Calculated properties

[RPBE] C2H4(ads) on clean Mo(110), molecular adsorbate, areal density 0.89 nm⁻² (remark: at best metastable, as a reacted form is lower in r2SCAN+rVV10): closest bonding distance of adsorbate C to surface Mo = 2.20 angstrom